r²SCAN gives Se substituting for O (site 1 of 2) in BaRh4O8 (R-3m) (1 in 16) a substitution energy of 1.20 eV.
LDA gives Se substituting for Te in V2Te (P4/nmm) (1 in 8) (remark: doubtful: it includes the strain energy of another functional's geometry) a substitution energy of -0.92 eV.
LDA predicts that a Zn_Cd center in CdCN2 (R-3m, rhombohedral) (on 1 of 8 sublattice sites) (remark: doubtful: it includes the strain energy of another functional's geometry) has a substitution energy of -0.40 eV.
HSE06 predicts that a Gd_Y center in A-type Y2O3 (on 1 of 18 sublattice sites) (remark: doubtful: it includes the strain energy of another functional's geometry) has a substitution energy of 0.43 eV.
MS0 gives a Na_Zr center in Pd3ZrGe2 (Pmc21, orthorhombic) (on 1 of 4 sublattice sites) (remark: doubtful: it includes the strain energy of another functional's geometry) a substitution energy of 1.73 eV.
r2SCAN+SOC gives Sn substituting for Ti (site 2 of 2) in D024 TiPt3 (P63/mmc) (1 in 8) (remark: doubtful: it includes the strain energy of another functional's geometry) a substitution energy of 2.32 eV.
PET-OMat-S (machine-learned potential) predicts that S substituting for Sb (site 2 of 4) in CdGa4Sb4Se (Cm) (1 in 12) has a substitution energy of -0.27 eV.
PET-OMat-S (machine-learned potential) predicts that a Hf_Ti center in Pt9Ti2Zr (P4/mmm, tetragonal) (on 1 of 4 sublattice sites) has a substitution energy of -0.88 eV.
PET-MAD-S 1.6 (machine-learned potential) predicts that Y substituting for Nb in A15 Nb3Pt (Pm-3n) (1 in 24) has a substitution energy of 0.71 eV.
PET-MAD-S 1.6 (machine-learned potential) predicts that Cu substituting for Au in Ca2PtAu (P4/mmm) (1 in 8) has a substitution energy of 1.59 eV.
r²SCAN predicts that a Fe_Pd center in PdLa2BaO5 (P4/mbm, tetragonal) (on 1 of 4 sublattice sites) has a substitution energy of -0.91 eV.
HSE06 gives a Cu_Ni center in NiP2 (Pnnm, orthorhombic) (on 1 of 8 sublattice sites) a substitution energy of 2.29 eV.
r2SCAN+rVV10 predicts that a Cu_Co center (next to 6 Co, 2 Ge and 3 Si) in Co7Ge3Si (P3m1, trigonal) (on 1 of 21 sublattice sites) (remark: doubtful: it includes the strain energy of another functional's geometry) has a substitution energy of 0.21 eV.
HSE06 gives a Pb_In center (site 2 of 2) in In2Sc2Y3N7 (Imm2, orthorhombic) (on 1 of 4 sublattice sites) (remark: doubtful: it includes the strain energy of another functional's geometry) a substitution energy of 2.91 eV.
HSE06 predicts that an Y_Ti center in α-PbO2-type TiO2 (on 1 of 8 sublattice sites) has a substitution energy of 2.28 eV.
HSE06 predicts that a P_O center in WBaO4 (C2/c, monoclinic) (on 1 of 16 sublattice sites) has a substitution energy of 6.01 eV.